DFT results

Within HSE06 at r2SCAN's lattice, a defect pair of Si substituting for Zr and Hf substituting for Zr in monoclinic ZrO2 (P21/c, No. 14) (C1-symmetric defect with net charge 0) (remark: the structure may be metastable in r2SCAN) is found to have an interatomic distance d_Si–O from the defect Si, averaged over 3 adjacent O atoms of 1.651 Å. A defect pair of Si substituting for Y and F substituting for O in bixbyite Y2O3 (C1-symmetric defect with net charge 0) was studied in r2SCAN, where its interatomic distance d_Si–O from the defect Si, averaged over 3 adjacent O atoms equals 1.702 Å, its interatomic distance d_F–Y from the defect F, averaged over 2 adjacent Y atoms equals 2.265 Å and its total magnetic moment (spin contribution) equals 0 μ_B. Mg on Hf's site next to Si on Hf's site in HfZrO4 (Pc) (polar orthorhombic phase, Hf and Zr in alternate (001) planes, charge -2, C1 symmetry) was studied in HSE06 at r2SCAN's lattice, where its interatomic distance d_Si–O from the defect Si, averaged over 3 adjacent O atoms equals 1.630 Å.